First-principles data

At the r2SCAN level, Ba3WO6 (space group P-1) shows a formation enthalpy of -2.90 eV per atom. According to r2SCAN+rVV10, Rb6OCl4 (space group No. 167) has a formation enthalpy of -1.98 eV per atom. According to r2SCAN+rVV10, Sc3HfBi4 (space group No. 65) has a formation enthalpy of -0.67 eV per atom. According to r2SCAN, Y9Mg5Rh4 (space group P4/mmm) has a formation enthalpy of -0.49 eV per atom. At the r2SCAN level, NbWMoCr (space group No. 216) shows a formation enthalpy of 0.05 eV per atom. At the r2SCAN+rVV10 level, C2H4AlCl4Cu (space group No. 33) shows a formation enthalpy of -0.77 eV per atom. At the r2SCAN level, La2Cu6Si3 (space group No. 189) shows a formation enthalpy of -0.35 eV per atom. According to r2SCAN, Sc3GaS6 (space group No. 36) has a formation enthalpy of -1.78 eV per atom. According to r2SCAN, orthorhombic BaGe2 has a formation enthalpy of -0.63 eV per atom. At the r2SCAN level, Sc5InGa6 (space group Immm) shows a formation enthalpy of -0.55 eV per atom. At the r2SCAN+rVV10 level, NbS2Br2 (space group No. 2) shows a formation enthalpy of -1.01 eV per atom. According to r2SCAN, Ag2PO4 (space group Fddd) has a formation enthalpy of -1.33 eV per atom. At the r2SCAN+U level, Ba3Cu3Sc3InO12 (space group No. 23) shows a formation enthalpy of -2.64 eV per atom. At the r2SCAN+rVV10 level, K3Sm2DyS6 (space group No. 12) shows a formation enthalpy of -2.18 eV per atom. At the r2SCAN level, CaPdGaGe2 (space group No. 107) shows a formation enthalpy of -0.53 eV per atom. According to r2SCAN, Ca2Au3Si (space group No. 25) has a formation enthalpy of -0.73 eV per atom. According to r2SCAN, Cu12ZnAl3 (space group No. 123) has a formation enthalpy of -0.16 eV per atom. At the r2SCAN level, Sc8Co2In (space group No. 12) shows a formation enthalpy of -0.16 eV per atom. According to r2SCAN, La2CoIrN (space group P4/mmm) has a formation enthalpy of -0.76 eV per atom. At the r2SCAN level, Cr2Co3Zn (space group P4/mmm) shows a formation enthalpy of 0.14 eV per atom. At the r2SCAN level, Li2SrAsH (space group Cmcm) shows a formation enthalpy of -0.89 eV per atom. According to r2SCAN+U, KCaPuBr6 (space group No. 163) has a formation enthalpy of -2.11 eV per atom. At the r2SCAN level, Sc6PdSe2 (space group No. 62) shows a formation enthalpy of -1.04 eV per atom. According to r2SCAN+rVV10, Rb2LiBS3 (space group No. 5) has a formation enthalpy of -1.24 eV per atom. At the r2SCAN level, SrPb(CN2)Cl2 (space group No. 8) shows a formation enthalpy of -1.22 eV per atom. At the r2SCAN+rVV10 level, Ti3TeS8 (space group No. 166) shows a formation enthalpy of -1.09 eV per atom. According to r2SCAN, Ca2RuIrSi2 (space group No. 115) has a formation enthalpy of -0.82 eV per atom. According to r2SCAN, Mg4Pd2Ga5 (space group No. 10) has a formation enthalpy of -0.34 eV per atom. According to r2SCAN+rVV10, AgHg2I5 (space group No. 1) has a formation enthalpy of -0.28 eV per atom. According to r2SCAN, MgNiPtAl (space group No. 216) has a formation enthalpy of -0.72 eV per atom. At the r2SCAN level, Ti2VGe (space group No. 123) shows a formation enthalpy of -0.39 eV per atom. According to r2SCAN, Ta5Mo (space group No. 123) has a formation enthalpy of -0.07 eV per atom.